Calculations on TiNb₅N₃ (space group Cm) with r²SCAN yield an intrinsic resistivity at 300 K of 27.3 uOhm cm.